Calculated properties

We ran r2SCAN on tin incorporated on the magnesium sublattice in ilmenite-type magnesium metagermanate [R3̄] (site fraction 1/8) and found that its ΔE_sub is 6.42 eV.